Calculated properties

Formula & Space group & Case & Method & Remark & top zone-centre optical mode [cm^-1] \\
\hline
PtY$_2$Zn & P4/mmm, no. 123 & under biaxial strain of +1% in the (001) plane & DFT-PBEsol & without LO-TO splitting & 189 \\
INaSiSr$_2$ & P4mm, no. 99 & - & DFT-r2SCAN & without LO-TO splitting & 276 \\